Simulation summary

r²SCAN on HSE06 geometries run on magnesium oxide, substitutional Pb on the Mg site, charge +1, spin 1/2, about Oh symmetry, nucleus: O with 5 Mg at 2.02 to 2.16 Å and 1 Pb at 2.24 Å, 2.24 Å from the atom with the most spin, mean of 6 alike finished: ¹⁷O quadrupolar coupling constant CQ = -1.65 MHz, net unpaired spin inside the atomic Voronoi polyhedron = 0.109 electrons